Computed values

Calculations on a two-dimensional (2D) nanosheet of ZrSn2Se6 in R-3 (1-layer-thick film) with rVV10 yield an E_form of -0.5 eV/atom.